{"compound": "monoclinic AlGa₃In₂P₆", "space_group": "Cm", "method": "HSE06@PBE", "theoretical band gap [eV]": 2.09}
{"compound": "orthorhombic Co₃Ir₂", "space_group": "Immm", "method": "PET-OMat-S (machine-learned potential)", "shear modulus (Hill average) [GPa]": 120.8, "Young's modulus (Hill average) [GPa]": 301.8, "Poisson's ratio (Hill average)": 0.248, "longitudinal speed of sound in a polycrystal [km/s]": 4.922, "transverse speed of sound in a polycrystal [km/s]": 2.848, "elastic Debye temperature [K]": 405.4}
{"compound": "brookite (titanium(IV) oxide)", "system": "(010) surface, slab thickness = 4.6 Å", "method": "DFT-PBE", "mean distance to the nearest neighbour [Å]": 1.828, "distance between the film's outermost nuclei [Å]": 3.966, "shortest distance between two atoms [Å]": 1.813}
{"compound": "orthorhombic Al₂GaInSe₄", "space_group": "I222", "method": "PET-OMat-S (machine-learned potential)", "remark": "doubtful: the cell and its end members may not have kept one structure", "energy of mixing from In3GaSe4 and Al3GaSe4 in the I-42m structure [meV/atom]": -67.95}
{"compound": "Ni2GeSi", "space_group": "P21/m", "system": "(010) surface, 5.0 Å film", "method": "DFT-PBE", "density of states within about 0.2 eV of the Fermi level [states/eV per atom]": 0.507}
{"compound": "rhombohedral AlIn₃N₅Sc", "space_group": "R3m", "system": "neutral oxygen in an interstitial position, 30-atom supercell", "method": "DFT-r2SCAN", "largest shift of a host atom [Å]": 0.626}
{"compound": "Mg2Cd4SeTe5", "space_group": "Cm", "method": "DFT-PBEsol", "mean distance from Cd to its 4 nearest neighbours [Å]": 2.785, "mean distance from Mg to its 4 nearest neighbours [Å]": 2.754}
{"compound": "monoclinic MnP₄Rh", "space_group": "P2/m", "method": "DFT-r2SCAN", "density of states within about 0.2 eV of the Fermi level [states/eV per atom]": 0.259, "spin polarisation near the Fermi level [%]": -39.91, "largest spin moment on one atom [μB]": 0.279}
{"compound": "WMoSi4", "space_group": "C2/m", "system": "Fe substituting for Mo, 25% Fe", "method": "DFT-r2SCAN", "density of states within about 0.4 eV of the Fermi level [states/eV per atom]": 0.104, "spin polarisation near the Fermi level [%]": 21.89, "net spin moment of the cell [μB]": 1.826, "largest spin moment on one atom [μB]": 1.861}
{"compound": "orthorhombic GeHfO₈SiSn", "space_group": "Pmmm", "method": "DFT-r2SCAN", "volume [Å³/atom]": 10.6}
{"compound": "orthorhombic MoW₂", "space_group": "Fmmm", "system": "(001) surface, slab thickness = 20.0 Å", "method": "DFT-PBEsol", "work function [eV]": 4.89}
{"compound": "rhombohedral CdHg₂NiPb₂", "space_group": "R3̄m", "system": "(112̄0) surface, slab thickness = 9.3 Å", "method": "DFT-PBE", "remark": "doubtful: it includes the strain energy of another functional's geometry", "surface energy [J/m2]": 0.61}